Formula  Space group  Case  Functional  Result
Ca2VAsO7  Cm  +0.5% uniaxial strain along [100]  DFT (r2SCAN)  strain-induced change in total energy 0.121 meV/atom; uniaxial stress σ (positive in tension) 0.542 GPa
CuCdAlS3  Cm  -1% biaxial strain in the (001) plane  MACE-MPA-0 (machine-learned potential)  strain-induced change in total energy 1.097 meV/atom; average in-plane normal stress (+ tensile, − compressive) -0.835 GPa
ordered Si0.25Ge0.75O2  P-4  -1.2% biaxial strain in the (001) plane  DFT (r2SCAN)  strain-induced change in total energy 0.502 meV/atom; average in-plane normal stress (+ tensile, − compressive) -0.429 GPa
ZrTa2C  Cmmm  +1% biaxial strain in the (001) plane  PET-OMat-S (machine-learned potential)  strain-induced change in total energy 4.121 meV/atom; average in-plane normal stress (+ tensile, − compressive) 3.991 GPa